1. Bi₂SeO₆ (Ccce), (110) slab, 8.0 Å film: r²SCAN+D3(BJ)-ATM ionization potential (IP) 6.9 eV
2. In₂BiO₅ (C2/c), (110) slab, 10.0 Å film: r2SCAN meta-GGA (remark: doubtful: the cells may differ in a second way, such as a distortion that only some of them made, so their differences needn't come from the stated change) ionization potential (IP) 6.8 eV
3. Rb₂MgCl₂I₂ (I4/mmm), (100) slab, 5.1 Å film: r²SCAN+rVV10 ionization potential (IP) 5.9 eV
4. sodium hexachloropalladate(IV) (R-3), two-dimensional crystal, 3 layers: r²SCAN+D3(BJ) ionization potential (IP) 8.1 eV
5. LaAuAsH (P3m1), (11-20) slab, 6.5 Å film: r2SCAN meta-GGA ionization potential (IP) 4.2 eV
6. ThSe₂Cl₂ (C2/m), two-dimensional crystal, 3 layers: r²SCAN+rVV10 ionization potential (IP) 6.0 eV
7. Ca₂MgSbBi (Cmc2₁), (100) slab, 9.4 Å film: N12-SX ionization potential (IP) 3.8 eV
8. Be₄CdTe₅ (I-4m2), (100) slab, 4.1 Å film: GGA-PBEsol ionization potential (IP) 4.9 eV
9. CdHg₄SSe₄ (Imm2), (010) slab, 8.6 Å film: GGA-PBEsol ionization potential (IP) 5.4 eV
10. Pb₃Sn₂SSe₄ (I4/mmm), (100) slab, 4.2 Å film: DFT-LDA ionization potential (IP) 4.9 eV
11. strontium oxide (P6₃/mmc), (10-11) slab, 9.0 Å film: GGA-PBEsol ionization potential (IP) 4.5 eV
12. In₄GaAs₅ (R3m), (11-20) slab, 8.5 Å film: r2SCAN meta-GGA ionization potential (IP) 5.2 eV